r²SCAN+D3(BJ)-ATM gives the (11-20) surface of SrIn2P2 (space group R-3m) (8.2 Å film) an electron affinity (EA) of 2.92 eV.
rVV10 predicts that a neutral W vacancy (site 1 of 3) in NbW3S3Se5 (space group Cm) (24-atom cell, from the pure elements) (remark: doubtful: the cell, or its vacuum, may be too small for this result) has an E_f of 4.31 eV.
WC predicts that Sc incorporated on the Ti sublattice (Sc(Ti)) in L12 TiPd3 (space group Pm-3m, No. 221) (Sc doping level: 25%) (remark: doubtful: the average over energy may be far from the value at the Fermi level itself, and can even change the other way) has a DOS within ~0.4 eV of EF of 0.265 states/eV per atom.
PBEsol gives a Rb1 Sb1(001) slab (space group P212121, No. 19) (6.4 Å slab) a surface energy of 0.17 J/m2.
r²SCAN+D3(BJ) gives a nanosheet of Pd2 Se3 (space group Cmcm, No. 63) (3L) a cleavage energy Ecl of 0.40 J/m2.
HISS predicts that ζ′-Au5Sn has a DOS within ~0.2 eV of EF of 0.210 states/eV per atom.
PBEsol gives neutral Ac on the Sc site (Ac(Sc)) in Ac1 O3 Sc1 (space group Imma, No. 74) (supercell size: 30 atoms, reference: pure elements) an E_f of 4.33 eV.
r2SCAN gives a Mo3 Ta3 W2(100) slab (space group Immm, No. 71) (8.0 Å slab) an average nearest-neighbour interatomic distance of 2.621 angstrom, a film thickness (nucleus to nucleus) of 6.320 angstrom and a shortest interatomic contact of 2.439 angstrom.
vdW-DF2 gives In substituting for Ag (site 6 of 6) in Ag2Cu (space group P3m1) (1 in 24) a DOS within ~0.4 eV of EF of 0.283 states/eV per atom.
v2-sregTM predicts that a Co1 Ni1 Zr4(100) slab (space group I422, No. 97) (12.7 Å slab) has a theoretical band-gap energy of 0.00 eV.
HSE06 gives an As2 Fe1 Nb6(10-10) slab (space group P-62m, No. 189) (18.3 Å slab) a DOS within ~0.2 eV of EF of 0.496 states/eV per atom.
PBEsol predicts that an As1 Te1 Y1(001) slab (space group Pnma, No. 62) (8.0 Å slab) has an electron work function of 4.82 eV.
r²SCAN+rVV10 gives Ag substituting for Se (site 1 of 2) in ε-InSe (space group P-6m2) (1 in 16) an a-axis length of 4.015 angstrom, a lattice parameter c of 16.48 angstrom, an average nearest-neighbor distance at the 3-coordinate dopant site of 2.797 angstrom and a volume change per atom of -2.336 %.
SevenNet-l3i5 (machine-learned potential) predicts that neutral Fe on the P site (Fe(P)) in filled skutterudite ThFe4P12 (supercell size: 34 atoms, reference: pure elements) has an E_f of 1.09 eV.
mBEEF predicts that a Se1 Si1 Y2(11-20) slab (space group R-3m, No. 166) (10.1 Å slab) (remark: doubtful: it includes the strain energy of another functional's geometry) has a surface energy of 1.30 J/m2.
r²SCAN+SOC predicts that a Hf3 Si2(101) slab (space group P4/mbm, No. 127) (9.6 Å slab) has an electron work function of 3.71 eV.
r2SCAN gives a neutral C interstitial in NiAuSn4 (space group P4/mmm) (24-atom cell, from the pure elements) an E_f of 3.25 eV.
optB88-vdW gives W substituting for Ru in RuB2 (space group Pmmn) (1 in 8) a DOS within ~0.4 eV of EF of 0.208 states/eV per atom.
SevenNet-l3i5 (machine-learned potential) predicts that a neutral Ge-site vacancy (V(Ge)) (site 11 of 11) in Ge11 Sn1 (space group Pm, No. 6) (24-atom host supercell, Sn-rich regime) has an E_f of 1.50 eV.
Measurements on bulk FeSi2 (β, Cmce) find a band gap of 0.85 eV (direct, approximate). TM predicts that a γ-FeSi2(110) slab (5.7 Å slab) has a theoretical band-gap energy of 0.00 eV.
PBEsol predicts that the (100) surface of Mg4MnSTe4 (space group I-4) (19.7 Å film) has a largest atomic spin magnetic moment of 4.267 μB.
rMS-RPBEl predicts that neutral Al on the Nb site (Al(Nb)) (next to 1 C and 3 N) in Al1 C2 N2 Nb3 (space group P3m1, No. 156) (periodic cell with 32 atoms) has a DOS within ~0.4 eV of EF of 0.321 states/eV per atom.
PBEsol predicts that the (100) surface of YCuSi3 (space group P2/m) (7.9 Å film) has a surface energy of 1.39 J/m2.
r2SCAN predicts that a neutral C vacancy in Ge4SiC (space group I-4m2) (30-atom cell) has a mean radial shift ⟨Δr⟩ of the defect's first neighbours (negative if inward) of 0.009 angstrom and a largest host-atom relaxation distance of 0.235 angstrom.
r²SCAN+D3(BJ) gives I incorporated on the S sublattice (I(S)) (site 1 of 3) in Mo1 S1 Te1 (space group P3m1, No. 156) (1 in every 12 substituted) an a-axis length of 3.370 angstrom, a lattice parameter c of 20.18 angstrom, an average nearest-neighbor distance at the 3-coordinate dopant site of 2.792 angstrom and a volume change per atom of 2.904 %.
HSEsol+SOC gives Ca4 Ir4 La3 Y1 Zn4 (space group C2, No. 5) a theoretical band-gap energy of 0.00 eV.
r2SCAN gives a Ca1 La1 Zn1(100) slab (space group I4mm, No. 107) (5.4 Å slab) an electron work function of 3.23 eV.
r²SCAN+rVV10 predicts that an Ac1 Cs1 S2(11-20) slab (space group R-3m, No. 166) (4.4 Å slab) has an ionization energy of 4.54 eV.
SevenNet-l3i5 (machine-learned potential) predicts that neutral N at an interstitial site (N(i)) in Ga12 Pd1 Y4 (space group Im-3m, No. 229) (supercell size: 34 atoms, reference: pure elements) has an E_f of -0.20 eV.
rVV10 gives Zr incorporated on the K sublattice (Zr(K)) in K1 Nb1 O3 (space group Pm, No. 6) (1 in every 6 substituted) (remark: doubtful: the moment doesn't fit the electron count, so bands are partly filled on this k-mesh) a theoretical largest gap near EF of 2.315 eV and a theoretical occupied-unoccupied gap of 0.000 eV.
PBEsol gives a neutral Pb vacancy (site 1 of 2) in PtNiPb2O6 (space group R3) (40-atom cell) (remark: not the ground state) a DOS within ~0.4 eV of EF of 0.413 states/eV per atom, a spin polarization near the Fermi level of -7.49 %, a total spin moment ms of the cell of 6.844 μB and a largest atomic spin magnetic moment of 1.334 μB.
SCAN predicts that Al2 O1 Ti6 (space group P-3m1, No. 164) (remark: doubtful: it includes the strain energy of another functional's geometry) has an E_f of -0.93 eV/atom.